hydroxylated (1̄11) surface of monoclinic ZrO₂ with 4.5 bridging OH groups per nm², surface O atom (bonded to 3 Zr, and to Hf of the adsorbate; 0.8 Å below the adsorbate-free surface's top heavy atom) beside intact adsorbed HfCp(NMe2)3, coverage 0.75 per nm² by r²SCAN ΔSCF on r²SCAN+rVV10 geometries (remark: its lab check passed, but had no case like this; partly dissociated, with a bond stretched by over 18%; at best metastable, as a reacted form is lower; a bond of the surface opens) → O 1s core-level binding energy (CLBE, from the surface's pre-adsorption vacuum level, aligned to one measured peak) 534.43 eV, O 1s relative binding energy (substrate line set to zero) -0.23 eV, O 1s XPS shift due to initial-state effects, measured from the substrate's own peak -0.10 eV, core-hole screening contribution to the O 1s BE shift relative to the substrate signal -0.13 eV
hafnium disilicide [Cmcm], free-standing (010) slab, 2.43 nm thick,, 16 atomic layers, both faces Si-terminated and cut 2.10 Å above the next Hf layer by PBEsol on rescaled r²SCAN geometries (remark: not checked against measurements) → energy per atom relative to the bulk crystal at 0 K (excess atoms referenced to diamond-structure Si) 0.144 eV/atom, surface energy per nominal area at 0 K (excess atoms referenced to diamond-cubic Si) 1.76 J m-2
fluorine-terminated rutile SnO₂(110) at 9.3 F nm⁻², ligand transfer F* + AlCl(CH3)2 → Cl* + AlF(CH3)2, which hands Cl to a top Sn atom (originally bonded to 5 O and 1 F), 1.29 nm² cell by HSE06-D3(BJ)//r²SCAN+rVV10 (remark: r2SCAN+rVV10 missed its lab check on barriers; a barrierless path may exist; a higher saddle may lie on the way; a lower path may exist; a structure isn't fully relaxed; its electronic state is in doubt; other bonds change too; sensitive to the slab's thickness; the path was followed in a higher electronic state; the products lie above the transition state; the saddle covers only part of the step) → activation barrier from the start of the path 1.27 eV, E_TS − E_separated reactants -0.68 eV
gallium(III) arsenide, Hᵢ–O_{As} pair, charge +1, spin 1/2, about Cs symmetry, nucleus: Ga with 4 As at 2.45 to 2.46 Å, 3.95 Å from the atom with the most spin by hybrid DFT (HSE06) (remark: this charge is never the stable one; the isotropic part lacks core polarization) → ⁶⁹Ga A-tensor eigenvalue of least magnitude 82.2 MHz, ⁶⁹Ga principal hyperfine coupling constant (second largest in magnitude) 83.8 MHz, gallium-69 hyperfine parameter along the principal axis of strongest coupling 99.7 MHz